Calculated properties

Q: What does GGA-PBEsol give for Sb substituting for Si in Zn2SiO4 (space group I-42d) (1 in 4) (remark: doubtful)?
A: The substitution energy is 6.0 eV.

Q: What does Stillinger-Weber (force field) give for monoclinic Hg7SeSTe5 (space group Cm)?
A: The cell volume per atom is 31 Å3/atom.